Simulation summary

We ran r²SCAN+rVV10 on one H2 molecule in HfSiO4 glass (closest guest–host pair H···O at 2.12 Å, in one cell's bottleneck, bounded by a ring of 2 Hf, 4 Si and 6 O and centred 2.23 Å from the nearest atom of the glass without the guest) (remark: not checked against measurements; a learned potential made the glass) and found that its permeation energy barrier ΔE_perm (top of the easiest pathway through the glass, with the free gas as zero) is 0.31 eV, its percolation barrier for diffusion through the glass, measured from the deepest site is 0.47 eV and its ZPE correction to the activation energy of permeation is 0.12 eV.
We ran LDA on Be-alloyed rock-salt MgO containing 1 Be in place of Mg per 16 formula units ((111) film at +1% biaxial strain, space group Cm, pseudocubic axes a ≤ b ≤ c, single domain at 0 K and fixed strain) (remark: the same calculation in r2SCAN+rVV10 missed its lab check; r2SCAN+rVV10 misses the rise in permittivity seen in real (Be,Mg)O films) and found that its mean static dielectric constant ε0 is 10.2, its static out-of-plane permittivity is 10.0, its εa(0) is 10.1, its b-axis static dielectric constant is 10.2 and its static k value in the c direction is 10.2.
We ran scalar-relativistic r²SCAN on a free pair of neutral nitrogen and rhodium atoms (lowest-energy state found, zero impact parameter, as a function of c.m. collision energy) (remark: not checked against measurements) and found that its minimum interatomic separation R_min in a collision at 1000 eV is 0.4267 Å and its minimum interatomic separation R_min in a collision at 3000 eV is 0.2772 Å.
We ran transition-state theory with Eckart tunneling on PW6B95-D3(BJ)//ωB97X-D3(BJ) on the gas-phase conversion of HfCl4 to Hf(SiHCl2)Cl3 via silylation by SiH2Cl2 with release of HCl (remark: not checked against measurements) and found that its log₁₀ of the rate coefficient in cm³ molecule⁻¹ s⁻¹ at 100 °C in the high-pressure limit is -40.0, its log₁₀ of the rate coefficient in cm³ molecule⁻¹ s⁻¹ at 200 °C in the high-pressure limit is -34.6, its log₁₀ of the rate coefficient in cm³ molecule⁻¹ s⁻¹ at 300 °C in the high-pressure limit is -31.0 and its log₁₀ of the rate coefficient in cm³ molecule⁻¹ s⁻¹ at 400 °C in the high-pressure limit is -28.4.
We ran binary-encounter-Bethe (BEB) theory on Hartree-Fock orbitals with an ωB97M-V threshold on gaseous Mo(NCMe)2 (name: bis(acetonitrile)molybdenum) (remark: not checked against measurements; Hartree-Fock's electronic state may differ from DFT's) and found that its maximum total ionisation cross section by electron impact is 20.9 Å² and its electron impact energy at maximum σ_ion is 61 eV.
When an In atom (bonded to 5 O; 3.26 Å from the defect) at interstitial H (charge -1; as H on metal; nearest metals Ga at 1.6 Å, Ga at 2.9 Å, Ga at 3.1 Å, In at 3.2 Å and In at 3.2 Å) in amorphous oxide with a metal composition of In:Ga:Zn = 1:4:1 is calculated with r²SCAN (remark: such values missed their lab check, which had only other elements; a learned potential made the glass; usually not the lowest form at this charge; includes a lasting rearrangement of the glass), the QCC C_Q for In-115 is 148 MHz and the asymmetry ηQ of the quadrupole coupling tensor is 0.55.
When CH3NC adsorbed on Si-terminated C49-TiSi2(021) (axes a < c < b) is calculated with r²SCAN+rVV10//rev-vdW-DF2 (remark: the same calculation in rev-vdW-DF2 missed its lab check), the energy of formation from CH4(g), NH3(g) and H2(g) is 2.79 eV.
We ran r²SCAN on a Zn atom (bonded to 4 O; 2.61 Å from the defect) at an O vacancy (charge +2; the missing O was bonded to 2 Ga and 1 Zn; nearest metals Zn at 2.6 Å, Ga at 3.0 Å, Zn at 3.1 Å, Ga at 3.1 Å and In at 3.1 Å) in amorphous In-Ga-Zn oxide (In:Ga:Zn = 1:1:4) (remark: such values missed their lab check; a learned potential made the glass; includes a lasting rearrangement of the glass) and found that its ⁶⁷Zn quadrupole coupling constant (C_Q) is 22.3 MHz and its asymmetry ηQ of the quadrupole coupling tensor is 0.34.
We ran r²SCAN+rVV10 on wurtzite-structure AlN containing 16.7 at.% magnesium and 8.33 at.% tantalum relative to total cations (film orientation (0001), 0% biaxial strain, single quasi-random Al36Mg8Ta4N48 supercell, mono-domain) (remark: not checked against measurements) and found that its elastic stiffness constant C11 is 340 GPa, its elastic stiffness constant C12 is 134 GPa, its elastic stiffness constant C13 is 113 GPa, its elastic stiffness constant C33 is 285 GPa and its elastic stiffness constant C44 is 104 GPa.
We ran PBEsol ΔSCF on r²SCAN+rVV10 geometries on a Cl atom (bonded to Cl, and to Hf of the surface) of intact adsorbed Cl2 on hydroxylated monoclinic HfO2(-111) surface (2.3 terminal OH/nm², 2.3 bridging OH/nm²) (areal coverage of 0.76 per square nanometer) (remark: its lab check passed, but had no case like this; less sure, as electrons probably drifted into a level that the hole pulls down) and found that its BE(Cl 2p3/2) relative to E_vac of the surface prior to adsorption (single-line experimental calibration) is 205.44 eV.
When SiH2(NHtBu)2 adsorbed on dried amorphous SiO2, with strained, exposed Si and 1.4 free OH per nm² (adsorbed without dissociation, 0.69/nm²) is calculated with r²SCAN+rVV10 (remark: one small patch, and a learned potential made the glass; the surface is metastable, as it has a lower form), the min. d(N–Si), adsorbate N to surface Si is 1.94 Å, the shortest hydrogen bond donated by surface O-H groups, H···N distance is 1.90 Å, the largest Δr(Si–N) upon adsorption is 0.144 Å, the largest Δr(C–N) upon adsorption is 0.079 Å and the largest Δr(Si–H) upon adsorption is -0.019 Å.
When LuPdSn in P-62m (r2SCAN-relaxed structure) is calculated with HSE06, the product of bulk resistivity and electron mean free path for current along a, with constant mean free path is 45.7 ×10⁻¹⁶ Ω m², the c-axis ρ₀λ figure of merit in the constant-mean-free-path approximation is 11.0 ×10⁻¹⁶ Ω m² and the resistivity times electron mean free path (same λ for all states, from the directional mean of the conductivity) is 22.2 ×10⁻¹⁶ Ω m².
We ran LAK on ScRu3C in Pm-3m (remark: not checked against measurements) and found that its Fermi surface area (both spin channels included) is 21.6 Å⁻², its mean Fermi velocity vF is 5.34 ×10⁵ m/s and its N(EF) is 0.369 states/(eV atom).
When CNH* → NH* + C* on Si-terminated Mo5Si3(110) is calculated with optB88-vdW//rev-vdW-DF2 (remark: not checked against measurements), the reaction energy with each species adsorbed separately is -0.58 eV.
When a selenium-for-carbon substitution (Se_C) in 4H-silicon carbide (4H, hex. C site, net charge +2, 1E+20 defects/cc, excl. free-carrier scattering, orientation avg.) is calculated with PBEsol (partly with r²SCAN force constants) + T-matrix and Boltzmann transport (remark: the same calculation in r2SCAN missed its lab check on dopants that give free carriers; the defect's scattering is probably a little low), the relative decrease in lattice thermal conductivity κL at room temperature is 61 % and the 1/κ_defective − 1/κ_pristine at room temperature is 3.7 m K/kW.
When Al-doped In2O3 (Ia-3, 9.5×10²⁰ cm⁻³, 3.12% of In sites substituted) (r2SCAN cell dimensions of the dopant-free crystal, periodic neutral dopants on 6-coordinate sites with O ligands, local point group -3, spin-orbit effects excluded) is calculated with TASK on r²SCAN geometries (remark: not checked against measurements; another form is close in energy, and other methods may prefer it), the conduction-band velocity normalised to the undoped value, after correction for supercell folding, at the energy to which one electron per dopant would fill the band is 0.98, the conduction-band spectral weight after unfolding, at the energy one electron per impurity atom would reach is 99 %, the Al-derived fraction of the conduction band (CB) at the nominal Fermi level for one electron per impurity is 0.4 % and the site-projected conduction-band weight (replaced atom, before doping, at the level reached with one electron per dopant) is 1.7 %.
We ran PBEsol on Nb2GaC MAX phase in P63/mmc (r2SCAN structure) and found that its areal ballistic conductance for transport normal to the (0001) plane is 0.385 ×10¹⁵ S/m², its areal ballistic conductance for transport normal to the (10-10) plane is 0.626 ×10¹⁵ S/m², its areal ballistic conductance for transport normal to the (11-20) plane is 0.625 ×10¹⁵ S/m² and its areal ballistic conductance for transport normal to the (10-11) plane is 0.624 ×10¹⁵ S/m².
We ran HSE06 on r²SCAN geometries on an In atom (bonded to 5 O at 2.00 to 2.64 Å) in InGaZnO4 (amorphous, low density, 5.24 g/cm³) (defect-free quenched configuration #3) (remark: such values missed their lab check, which had only other elements; a learned potential made the glass) and found that its QCC C_Q for In-115 is 376 MHz.
We ran r²SCAN on r²SCAN+rVV10 geometries on a Br atom (bonded to 2 Ir of the surface; one of 2 alike) of reacted SiBr4 (split into Br2Si (on Ir) and 2 × Br (on Ir)) on bare Ir(111) (coverage 0.98 per nm²) (remark: other products may be lower) and found that its ground-state Bader charge of Br is -0.25 e, its QTAIM charge of Br in the presence of the core hole, including the hole's charge is 0.09 e, its Bader electrons gained by the adsorbate upon core-hole creation (overestimates the charge transfer) is 0.75 and its initial-state ΔBE(Br 3d5/2) range across like atoms (max − min) is 0.05 eV.
When the third transition state in the aqueous cleavage of the Ge-Si bond of Ge(OH)3-SiH3 (a cluster model of SiGe) by F⁻ (3 further explicit waters, etchant at 1 mol/L, associative path; at this point: H transfer) is calculated with B3LYP-D4/C-PCM, the r(Ge–Si_leaving) is 4.137 Å and the imaginary frequency magnitude is 633 cm⁻¹.
When the gas-phase dissociation InClI → InI + Cl is calculated with r²SCAN-D4//ωB97X-D3(BJ) (remark: not checked against measurements), the bond dissociation energy at 0 K is 2.21 eV.
When interstitial hydrogen diffusion in ruthenium metal in P63/mmc (at the top of the highest barrier on the 3D diffusion pathway, 3 Ru neighboring H) is calculated with r²SCAN, the Bader charge on H is -0.22 e and the V_Bader(H) is 2.4 Å3.
We ran ωB97M-V/SMD//B3LYP-D4 on the third transition state in the aqueous cleavage of the Ge-N bond of Ge(OH)3-NHGe(OH)3 (a cluster model of the oxidised surface of a nitride of Ge) by F⁻ (3 further explicit waters, etchant at 1 mol/L, associative path; at this point: H transfer) and found that its Wiberg bond index (WBI) for the Ge-N bond to the departing group is 0.40, its intrinsic atomic orbital partial charge on the central germanium atom is 1.71 e and its IAO atomic charge on the departing N atom is -0.90 e.
When a Ga atom (bonded to 4 O at 1.80 to 1.94 Å) in amorphous Ga2O3 (defect-free, quenched sample 1) is calculated with r²SCAN (remark: such values missed their lab check; a learned potential made the glass), the C_Q(⁷¹Ga) is -12.4 MHz and the asymmetry ηQ of the quadrupole coupling tensor is 0.71.